1. tetragonal Fe3CoAl4 (I4/mmm, #139), neutral point defect V_Fe: r2SCAN with the RPA's correction energy of a vacancy of Fe with the RPA's correction 0.66 eV